Within r²SCAN, a Zn atom (bonded to 3 O; to 4 O without the defect; 2.65 Å from the defect) at an O vacancy (charge +2; the missing O was bonded to 2 In and 2 Zn; nearest metals Zn at 2.2 Å, In at 2.5 Å, Zn at 2.6 Å, In at 2.6 Å and Zn at 3.3 Å) in amorphous In-Zn oxide (In:Zn = 1:2) (remark: such values missed their lab check; a learned potential made the glass) is found to have a ⁶⁷Zn quadrupole coupling C_Q (eQV_zz/h) of 57.1 MHz and a quadrupolar asymmetry of 0.14.